First-principles data

## In2Co3Nb (P4/mmm, no. 123)
r2SCAN results
log-log slope of magnetic moment versus volume: 1.47
bulk modulus −V(∂P/∂V): 130 GPa

## YbAl2Si2O8 (P-3c1)
r2SCAN results
450 nm reflectance: 9 %
550 nm reflectance: 7 %
633 nm reflectance: 7 %
650 nm reflectance: 7 %

## La2ScGa (P21/m)
r2SCAN results
Ga 4s electron count per atom (filled states): 1.2
occupied Ga 4s band center relative to the Fermi level: -6.00 eV
Ga 4p electron count per atom (filled states): 2.4
occupied Ga 4p band center relative to the Fermi level: -1.51 eV

## SnNi6As (P4/mmm, no. 123)
r2SCAN results
L* value: 83
a* coordinate in CIELAB color space: 1
b*: 10
C*: 10